Computed values

At the rev-vdW-DF2 level, the (210) surface of HfSi (space group Pnma) (outer planes as cut: Si2/Hf2/Hf2/Si2 at depths of 0.0/0.2/0.7/0.8 Å, axes: 6.9 × 3.8 × 5.2 Å) (remark: not checked against measurements) shows an E_vac − E_F of 4.36 eV.